Calculated properties

HSE06 gives (Mg, W)-codoped w-GaN with Mg on 12.5% and W on 4.17% of cation sites (cell and ions relaxed to zero stress, single Ga40Mg6W2N48 SQS cell) (remark: the same calculation in r2SCAN+rVV10 missed its lab check) an ε∞ (E ⊥ c) of 5.19 and an electronic contribution-only relative permittivity ε∞,33, 3 ∥ c of 5.41. rev-vdW-DF2 predicts that an adlayer of CH3C on Al-terminated Ni2Al3(10-11) (1.21 nm² cell) has a Φ at 0.8 adsorbates per nm² of 3.76 eV, a Bader net charge per adsorbed species (mean) at 0.8/nm² of -2.27 e, a Φ at 4.1 adsorbates per nm² of 3.49 eV, a Bader net charge per adsorbed species (mean) at 4.1/nm² of -2.20 e, a Φ at 5.0 adsorbates per nm² of 3.56 eV and a Bader net charge per adsorbed species (mean) at 5.0/nm² of -2.11 e. LAK with a full core hole on r2SCAN geometries gives an O atom (neighbours Ga at 1.86 Å (which has 3 O), Zn at 1.96 Å (4 O), Zn at 2.02 Å (5 O), Zn at 2.03 Å (5 O); 2.9 Å from the defect) at an O vacancy (charge 0; the missing O was bonded to 1 In, 1 Ga and 2 Zn; nearest metals Ga at 1.4 Å, Zn at 1.6 Å, Zn at 1.7 Å, In at 2.7 Å and Zn at 3.3 Å) in amorphous oxide with a metal composition of In:Ga:Zn = 5:1:6 (broadening = 1 eV, energy calibrated to expt. ZnO peak) (remark: not checked against measurements; a learned potential made the glass) a peak absorption cross section at the oxygen K edge (1st peak out of 2) of 1.23 Mb and a X-ray absorption cross-section σ at the 2nd of 2 O K-edge peaks of 1.11 Mb. r2SCAN+rVV10 predicts that the band of the O-H stretch of weakly hydrogen-bonded OH bonded to Al (one mode per cell) at the reacting site after the step O-H* + MoO2Cl2 → O-MoO2Cl* + HCl on AlN(10-10) with 1 ML OH atop surface Al and 1 ML H atop surface N (one per site) (0.9 nm² per periodic cell) (remark: the product may have lower forms; rough for a hydrogen-bonded group) has a ν_anh (Morse estimate) of 3590 cm⁻¹. r2SCAN gives a N–Na defect pair (NO–NaZn) in ZnO (charge +4, C1 symmetry, local vibrational mode: the 5th highest of 5 found about its light atoms, in a phonon gap) (remark: further local modes may be missing) a KE(defect N)/KE(mode) of 0.25, a fraction of the mode's kinetic energy on a nearby O atom (larger contribution of 2 such atoms) of 0.19, a squared amplitude of the normalized mass-weighted eigenvector on a nearby O atom (smaller value of 2 such atoms) of 0.17, a modal KE fraction (O neighbour, 1.27 Å from defect N) of 0.10, a fraction of the mode's kinetic energy on a Na atom 2.67 Å from the defect's N atom of 0.06 and a polar angle θ of the displacement relative to c (defect N) of 22 degrees. HSE06 ΔSCF gives an added Cl atom (bonded to 2 Ga at 2.55 to 2.62 Å and 1 In at 2.58 Å; 2.0 Å into the amorphous InGaZnO4 from the interface) at an O vacancy with added 2 Cl (charge 0; 0.4 Å into the amorphous InGaZnO4 from the interface) in a stack of a-Al2O3 on a-InGaZnO4 (remark: atoms' shifts narrowly missed their lab check; one small model of the interface; includes a wider rearrangement of the stack) a Cl 2p3/2 core level to amorphous InGaZnO4 VBM energy separation (calibrated to one measured peak) of 195.95 eV. r2SCAN predicts that polar orthorhombic (Pca21) ZrO2 with Ce on 12.5% of the cation sites ((111) film, in-plane biaxial strain +2%, a single quasi-random Zr28Ce4O64 configuration, best (lowest) unconstrained path found for reversing P in 32 f.u.) (remark: not checked against measurements; its saddle is one of uniform reversal) has a switching barrier Eb of 11.1 meV per formula unit. binary-encounter-Bethe (BEB) theory on G0W0 levels//ωB97X-D3(BJ) gives gaseous Zr(MeCp)Me (name: methyl(methylcyclopentadienyl)zirconium) (remark: not checked against measurements) a total electron ionization cross section at 50 eV of 24.6 Å², a total electron ionization cross section at 70 eV of 25.3 Å², a total electron ionization cross section at 100 eV of 24.0 Å², a total electron ionization cross section at 200 eV of 18.5 Å², a total electron ionization cross section at 500 eV of 10.6 Å² and a total electron ionization cross section at 1000 eV of 6.40 Å². r2SCAN with HSE06 band edges gives H on P's site in GaAl3P4 [P-43m] (an ordered alloy) a (+2/0) charge transition level above the VBM of 1.04 eV and a (+2/0) charge transition level below the CBM of 1.26 eV. r2SCAN gives an N vacancy with added F near the interface of Si3N4 on the polar faces of Al0.25Ga0.75N (1.4 Å into the Al0.25Ga0.75N from interface 1, the metal face, (0001), of Al0.25Ga0.75N against Si3N4) (remark: one site in one model; not checked against measurements) a F dissociation energy to an interstitial site 6.0 Å into Al0.25Ga0.75N, EF at EV of Al0.25Ga0.75N (positive if bound) of 6.16 eV, a ΔEb (positive if bound) with respect to F_i 6.0 Å deep in the Al0.25Ga0.75N, EF at midgap(Al0.25Ga0.75N) of 3.43 eV and an Eb (positive = bound) vs. F_i at 6.0 Å depth in Al0.25Ga0.75N, EF = E_CBM of Al0.25Ga0.75N of 1.60 eV. PBEsol on rescaled r2SCAN geometries predicts that an interstitial Br atom (Br_i) in cubic Al2Au [Fm-3m] (in equilibrium with Br2 at 1 bar, compound phases excluded) (remark: not checked against measurements; the lowest interstitial has a host atom off its site, which may take a high barrier to reach; in the undisturbed crystal it would dissolve less, bind to vacancies much more strongly and perhaps move faster) has a log₁₀ solubility of Br (Br/host atomic ratio) at 100 °C of -41.6, a log₁₀ solubility of Br (Br/host atomic ratio) at 400 °C of -24.7 and a log₁₀ solubility of Br (Br/host atomic ratio) at 800 °C of -16.9. r2SCAN molecular dynamics predicts that one impact of a neutral 25 eV Ar atom on clean MgO(100) surface (0° (normal) incidence, 0.62 Å from O and 1.48 Å from Mg, both at zero depth, 0 K, depth below the topmost host atom, negative for positions above it) (remark: the total energy wasn't well conserved; one trajectory, not a mean) has a kinetic energy of the substrate at t = 1.2 fs of 0.00 eV, a kinetic energy of the substrate at t = 7.1 fs of 0.00 eV, a kinetic energy of the substrate at t = 13 fs of 0.01 eV, a kinetic energy of the substrate at t = 19.1 fs of 0.20 eV, a kinetic energy of the substrate at t = 26.1 fs of 4.13 eV and a kinetic energy of the substrate at t = 42.1 fs of 9.35 eV. r2SCAN ΔSCF on r2SCAN+rVV10 geometries gives a surface Hf atom (bonded to 4 O and 4 F; 2.4 Å below the adsorbate-free surface's top heavy atom; one of 3 alike) beside intact adsorbed Ta(NMe2)5 on fluorinated monoclinic HfO2(-111), with 18.3 F per nm² (coverage 0.76 per nm²) (remark: its lab check passed, but had no case like this; the surface is metastable, as it has a lower form; a bond of the surface opens; less sure, as electrons probably drifted into a level that the hole pulls down; less sure for a transition metal in a compound) a hafnium 4f7/2 core-electron binding energy shift (ΔCEBE) from the same level in the substrate of 0.73 eV and a ΔBE_final(Hf 4f7/2) vs. substrate peak of 0.10 eV. HSE06-D3(BJ)//r2SCAN+rVV10 gives a neutral N atom on Ge's site in Ge(001)-(2×1)-H surface (in-plane supercell area 1.28 nm²) (remark: r2SCAN+rVV10 missed its lab check; includes a rearrangement of the surface; may include the trapping of the dopant's carrier) a segregation energy from the ninth to the second atomic layer, negative if favourable of -0.96 eV, an E(layer 3, between dimer rows) − E(layer 9) of 0.23 eV and a fourth-layer segregation energy between the dimer rows, referenced to the ninth layer, negative if favourable of 0.13 eV. r2SCAN+rVV10 on r2SCAN geometries gives Ir_i in amorphous TiSi2O6 (q = +1 e, Fermi level in mid-gap, arithmetic mean over the global-minimum sites of the cells) (remark: not checked against measurements; a learned potential made the glass) an E_sol (ref. bulk Ir) of 3.08 eV and a dissolution energy with respect to a free Ir atom of -4.50 eV. PBEsol predicts that the band of the skeletal bend at CH bonded to two C and Hf (mixed with the bend of CH bonded to two C and Hf; skeletal bend at Hf bonded to 11 C and O; the higher in wavenumber of 2 such; 4 modes per cell) at the reacting site after the step O-H* + HfCp2Me2 → O-Hf(C5H5)2Me* + CH4 on hydroxylated α-cristobalite SiO2(101) (single silanols, 4.9 OH/nm²) (1.6 nm² per periodic cell) (remark: such values missed their lab check in r2SCAN+rVV10; the product may have lower forms) has an intensity-weighted harmonic frequency ΣI_iω_i/ΣI_i of 827 cm⁻¹.